Calculated properties

CaBe2Ge2-type TbIr2Si2 by optPBE-vdW -> net spin moment 1.19 μB per atom
YCoSb2 (P4/nmm), (101) surface, 7.8 Å film by PBEsol -> net spin moment 0.08 μB per atom
Ti8Co5Ir3 (I4/mmm) by HSE06 -> net spin moment 0.47 μB per atom
Rh2Co3(10-11) (R-3m), 6.7 Å thick by r2SCAN -> net spin moment 1.59 μB per atom